Q: What does HSE06 hybrid DFT give for Mg2Cd3ZnTe6 (P-4m2)?
A: The calculated widest DOS gap near the Fermi level E$_F$ is 2.088 eV and the calculated HOMO-LUMO energy gap ΔE$_{HL}$ is 2.088 eV.

Q: What does vdW-DF2 give for Te$_{As}$ (site 2 of 2) in Ga$_7$P$_3$As$_4$ (R3, #146) (sublattice concentration 1/8)?
A: The calculated widest DOS gap near the Fermi level E$_F$ is 0.741 eV and the calculated HOMO-LUMO energy gap ΔE$_{HL}$ is 0.000 eV.